Simulation summary

| Crystal | Symmetry | System | Functional | Result |
|---|---|---|---|---|
| orthorhombic radium aluminum indium telluride (RaAlInTe4) | I222 | +2.4% uniaxial strain along [100] | DFT-r2SCAN | energy relative to the unstrained cell 3.278 meV/atom; uniaxial stress, positive in tension 1.136 GPa |
| orthorhombic barium trisulfide | Aea2 | -2.4% uniaxial strain along [010] | OFR2 | energy relative to the unstrained cell 1.220 meV/atom; uniaxial stress, positive in tension -0.556 GPa |
| rhombohedral Al2NP | R3m | -3.6% biaxial strain in the (0001) plane, other dimensions held | rev-vdW-DF2 | energy relative to the unstrained cell 31.76 meV/atom; mean in-plane stress, positive in tension -9.809 GPa |
| fcc iridium | - | +1.6% biaxial strain in the (111) plane, other dimensions held | MEAM (force field) | energy relative to the unstrained cell 19.55 meV/atom; mean in-plane stress, positive in tension 13.18 GPa |